P-type carriers in AgCNH$_2$S$_2$ [I$\bar{4}$2d] was studied in HSE06+SOC, where its thermoelectric power (TEP) at 600 K with doping of 1e+18 per cubic centimetre equals 780 μV/K, its thermoelectric power (TEP) at 600 K with doping of 1e+19 per cubic centimetre equals 581 μV/K, its thermoelectric power (TEP) at 600 K with doping of 1e+20 per cubic centimetre equals 383 μV/K and its thermoelectric power (TEP) at 600 K with doping of 1e+21 per cubic centimetre equals 186 μV/K.
Within HSE06+SOC, p-type carriers in Ba$_2$BiSbO$_6$ [C2/m] is found to have a maximum power factor per unit relaxation time (PF/τ) at 300 K of 21 ×10¹⁰ W/(m K² s), a maximum power factor per unit relaxation time (PF/τ) at 600 K of 48 ×10¹⁰ W/(m K² s) and a maximum power factor per unit relaxation time (PF/τ) at 900 K of 67 ×10¹⁰ W/(m K² s).
Within r2SCAN+SOC, electrons in LiH2C5O4 [P-1] (remark: The electrons are so heavy that they may hop rather than move in bands, which the calculation assumes) is found to have a thermoelectric power (TEP) at 300 K with doping of 1e+18 per cubic centimetre of -724 μV/K, a thermoelectric power (TEP) at 300 K with doping of 1e+19 per cubic centimetre of -526 μV/K, a thermoelectric power (TEP) at 300 K with doping of 1e+20 per cubic centimetre of -328 μV/K and a thermoelectric power (TEP) at 300 K with doping of 1e+21 per cubic centimetre of -130 μV/K.
Within r2SCAN+SOC, electrons in Dy2O2S [P-3m1] is found to have a thermoelectric power (TEP) at 300 K with doping of 1e+18 per cubic centimetre of -497 μV/K, a thermoelectric power (TEP) at 300 K with doping of 1e+19 per cubic centimetre of -302 μV/K, a thermoelectric power (TEP) at 300 K with doping of 1e+20 per cubic centimetre of -127 μV/K and a thermoelectric power (TEP) at 300 K with doping of 1e+21 per cubic centimetre of -38 μV/K.
Within r2SCAN, BiAlO$_3$ [R3m] (remark: has imaginary modes) is found to have a largest imaginary phonon frequency of -94 cm^-1, a highest lattice vibrational frequency of 763 cm^-1 and a maximum longitudinal phonon frequency at the Gamma point of 694 cm^-1.
PtAuAl$_4$ [P4/mmm] was studied in PBEsol+SOC, where its unscreened plasma frequency equals 7.0 eV, its root mean square electron velocity on the Fermi surface equals 0.97 ×10⁶ m/s, its total DOS at the Fermi level (both spins) equals 0.36 per eV per atom, its electron-phonon interaction constant λ$_{el}$-ph equals 0.37, its λ$_{tr}$ equals 0.35 and its phonon energy at 50% of the integrated transport EPC strength λ$_{tr}$ equals 25 meV.
IrSF [P3m1] was studied in r2SCAN+rVV10 and r2SCAN, where its main Raman peak position equals 325 cm^-1, its percentage of the total Raman spectral area in the strongest line equals 57, its Raman efficiency dS/dΩ of the most intense line equals 4700 ×10⁻⁹ per cm per sr, its Raman efficiency (total) equals 8300 ×10⁻⁹ per cm per sr and its average electronic permittivity ε$_{el}$ equals 8.62.
Ba$_2$MnSnO$_6$ [Fm$\bar{3}$m] was studied in HSE06, where its ε$_{inf}$ equals 5.53, its n equals 2.35, its optical anisotropy Δn equals 0.000, its electronic zero-frequency reflectivity R(0) equals 0.163 and its electronic polarizability equals 18.6 Å³ per formula unit.
Within r2SCAN+SOC, La3Ga4Cl [I4/mcm] (remark: The undoped crystal's own electrons and holes change the coefficient by 10 μV/K or more up to 10²¹ per cm³ at 300 K, up to 10²¹ at 600 K and up to 10²¹ at 900 K, and the second set's often at heavier doping and lower temperature too. Those values, of which some even have their sign reversed, hang on the overlap, and on giving electrons and holes the same relaxation time. r2SCAN can close a real gap. HSE06 gives these bands no gap) is found to have a thermoelectric power of the undoped crystal parallel to the a axis at 300 K of 6 μV/K, a thermoelectric power of the undoped crystal parallel to the a axis at 600 K of 12 μV/K, a thermoelectric power of the undoped crystal parallel to the a axis at 900 K of 19 μV/K, a Seebeck tensor component S$_{cc}$ at 300 K without doping of -18 μV/K, a Seebeck tensor component S$_{cc}$ at 600 K without doping of -22 μV/K and a Seebeck tensor component S$_{cc}$ at 900 K without doping of -22 μV/K.
P-type carriers in Tl$_3$SbS$_4$ [P$\bar{1}$] was studied in HSE06+SOC, where its thermoelectric power (TEP) at 600 K with doping of 1e+18 per cubic centimetre equals 651 μV/K, its thermoelectric power (TEP) at 600 K with doping of 1e+19 per cubic centimetre equals 453 μV/K, its thermoelectric power (TEP) at 600 K with doping of 1e+20 per cubic centimetre equals 257 μV/K and its thermoelectric power (TEP) at 600 K with doping of 1e+21 per cubic centimetre equals 82 μV/K.
Electrons in Ta2CrB2 [P4/mbm] was studied in r2SCAN+SOC (remark: The undoped crystal's own electrons and holes change the coefficient by 10 μV/K or more up to 10²¹ per cm³ at 300 K, up to 10²¹ at 600 K and up to 10²¹ at 900 K, and the second set's often at heavier doping and lower temperature too. Those values, of which some even have their sign reversed, hang on the overlap, and on giving electrons and holes the same relaxation time. r2SCAN can close a real gap), where its thermoelectric power (TEP) at 900 K with doping of 1e+18 per cubic centimetre equals 2 μV/K, its thermoelectric power (TEP) at 900 K with doping of 1e+19 per cubic centimetre equals 2 μV/K, its thermoelectric power (TEP) at 900 K with doping of 1e+20 per cubic centimetre equals 0 μV/K and its thermoelectric power (TEP) at 900 K with doping of 1e+21 per cubic centimetre equals -15 μV/K.
Within HSE06+SOC, ordered GeTe$_{0.2}$Se$_{0.8}$ [C2/m] is found to have an intrinsic thermopower along the third most conductive direction at 300 K of 338 μV/K, an intrinsic thermopower along the third most conductive direction at 600 K of 178 μV/K and an intrinsic thermopower along the third most conductive direction at 900 K of 111 μV/K.